First-principles data

Crystal  Space group  Case  Theory  Remark  Result
trigonal Mg5Nb4O15  P-3c1, trigonal  -  r2SCAN meta-GGA  -  bulk modulus 171 GPa
orthorhombic Sc4Bi3Te  Cmmm, orthorhombic  -  r2SCAN+rVV10  -  formation energy -1.0 eV per atom
orthorhombic SrGaAlTe4  I222, orthorhombic  -  r2SCAN+rVV10  -  volume 33 Å³ per atom
tetragonal V6MnGa  P4/mmm, tetragonal  -  r2SCAN meta-GGA  -  net magnetic moment 0.2 μB per atom
MnGeO3 ilmenite  -  -  r2SCAN+U  -  shear modulus 70 GPa; Young's modulus 186 GPa
tetragonal In2SbP  I-42d, tetragonal  -  HSE06 hybrid DFT  -  computed band gap 0.7 eV
(010) orthorhombic YNiSi3 surface  Cmmm, orthorhombic  -  r2SCAN meta-GGA  on (010), next to Si  energy of H2's fragments side by side in r2SCAN -1.53 eV
Cu4CdZnSn2S8  C2  elements: metals  HSE06 hybrid DFT  -  energy of the cheapest swap of two unlike atoms 0.10 eV
Li3SnB5O10  P-1  -  HSE06 hybrid DFT  -  computed least direct gap 4.93 eV; computed band gap with spin-orbit coupling 4.88 eV
Sr-åkermanite (Sr2MgSi2O7)  P-42_1m, tetragonal  -  r2SCAN meta-GGA  -  depth of the self-trapped hole's level 2.34 eV; hole self-trapping energy 0.972 eV
hexagonal Hf2NbB6  P6/mmm, hexagonal  -  r2SCAN meta-GGA  -  surface energy of the lowest termination of the easiest face at the B-rich limit 2.55 J/m²; work function of the lowest termination of the easiest face at the B-rich limit 4.33 eV
monoclinic Hg2ZnSe3  Cc, monoclinic  -  r2SCAN+rVV10  -  volume 27 Å³ per atom
(111) cubic Sm2Zr2O7 surface  Fd-3m, cubic  -  r2SCAN meta-GGA  may be polar  surface energy 1.6 J/m²
Co2Al  P-3m1  -  r2SCAN meta-GGA  -  energy of the cheapest swap of two unlike atoms -0.03 eV
monoclinic Ba2Y2O5  C2/m, monoclinic  -  r2SCAN meta-GGA  -  depth of the self-trapped hole's level 1.47 eV; hole self-trapping energy 0.54 eV
monoclinic V2O3(OH)2  C2/m, monoclinic  -  r2SCAN+rVV10  -  barrier to sliding 20.08 meV/Å²; barrier to sliding, at the harder gap if there are two 20.08 meV/Å²